Calculated properties

| Crystal | Case | Functional | Remark | Segregation energy from the ninth atomic layer to the third atomic layer (between the dimer rows) (negative if favourable) [eV] | Segregation energy from the ninth atomic layer to the third atomic layer (under a dimer row) (negative if favourable) [eV] | Segregation energy from the ninth atomic layer to the fourth atomic layer (between the dimer rows) (negative if favourable) [eV] | Segregation energy from the ninth atomic layer to the fourth atomic layer (under a dimer row) (negative if favourable) [eV] | Segregation energy from the ninth atomic layer to the sixth atomic layer (negative if favourable) [eV] |
|---|---|---|---|---|---|---|---|---|
| clean Si(001)-2×1, with its top two layers of Ge | neutral C atom on Si's site, 2.36 nm² cell | rev-vdW-DF2//r2SCAN+rVV10 | r2SCAN+rVV10 missed its lab check | 0.30 | -0.39 | 0.02 | -0.49 | -0.06 |